We ran r²SCAN with spin–orbit coupling + Boltzmann transport with a constant mean free path on KAg2 (space group P63/mmc) (r2SCAN structure) (remark: not checked against measurements) and found that its transverse orbital magnetoresistance Δρ/ρ at Bλ = 100 T nm (averaged over three axes) is 1.2 %, its transverse orbital magnetoresistance Δρ/ρ at Bλ = 1000 T nm (averaged over three axes) is 38 %, its orbital contribution to the longitudinal magnetoresistance at Bλ = 100 T nm, averaged over x, y and z is 0.28 % and its orbital contribution to the longitudinal magnetoresistance at Bλ = 1000 T nm, averaged over x, y and z is 6.9 %.
We ran r²SCAN with spin–orbit coupling + Boltzmann transport with a constant mean free path on orthorhombic NbReSi (space group Ima2, #46) (crystal structure from r2SCAN, cell edges c, a, b in order of increasing length) (remark: not checked against measurements) and found that its transverse orbital magnetoresistance Δρ/ρ at Bλ = 100 T nm (averaged over three axes) is 2.6 %, its transverse orbital magnetoresistance Δρ/ρ at Bλ = 1000 T nm (averaged over three axes) is 66 %, its orbital contribution to the longitudinal magnetoresistance at Bλ = 100 T nm, averaged over x, y and z is 0.88 % and its orbital contribution to the longitudinal magnetoresistance at Bλ = 1000 T nm, averaged over x, y and z is 17 %.
We ran HSE06 + Boltzmann transport with a constant mean free path on Pu2C3-type dilanthanum tricarbide (r2SCAN-relaxed structure) (remark: not checked against measurements) and found that its transverse orbital magnetoresistance Δρ/ρ at Bλ = 100 T nm (averaged over three axes) is 3.3 %, its transverse orbital magnetoresistance Δρ/ρ at Bλ = 1000 T nm (averaged over three axes) is 89 %, its orbital contribution to the longitudinal magnetoresistance at Bλ = 100 T nm, averaged over x, y and z is 1.4 % and its orbital contribution to the longitudinal magnetoresistance at Bλ = 1000 T nm, averaged over x, y and z is 15 %.
When MnP-type rhodium monoarsenide (r2SCAN-relaxed structure, b < a < c) is calculated with LAK + Boltzmann transport with a constant mean free path (remark: not checked against measurements), the transverse orbital magnetoresistance Δρ/ρ at Bλ = 100 T nm (averaged over three axes) is 1.6 %, the transverse orbital magnetoresistance Δρ/ρ at Bλ = 1000 T nm (averaged over three axes) is 46 %, the orbital contribution to the longitudinal magnetoresistance at Bλ = 100 T nm, averaged over x, y and z is 0.78 % and the orbital contribution to the longitudinal magnetoresistance at Bλ = 1000 T nm, averaged over x, y and z is 17 %.